Simulation summary

F/NH-terminated β-Si$_3$N$_4$(0001) (6.0 F/nm², 6.0 NH/nm²), etch step (*N)2(*NH)SiF + FNO(g) → (*N)2SiF2 + *NH(NO) (FNO breaking the Si-N back bond (to *NH)), simulation cell of 1.50 nm² by RPBE//r²SCAN+rVV10 (remark: not checked against measurements) -> adsorption energy before reaction (negative if bound) 0.08 eV, reaction energy (from the separated reactants to the product) 1.83 eV
Si(100)-(2×1):Cl with one Cl on each dimer atom, etch step (*Si)2(*SiCl)SiCl + Cl(g) → (*Si)2SiCl2 + *SiCl• (Cl• breaking the Si-Si dimer bond; biaxially strained by +2%), surface area of 1.23 nm² per cell by r²SCAN+rVV10 (remark: not checked against measurements; without the halogen atom's spin-orbit coupling) -> adsorption energy before reaction (negative if bound) -0.30 eV, reaction energy (from the separated reactants to the product) -1.80 eV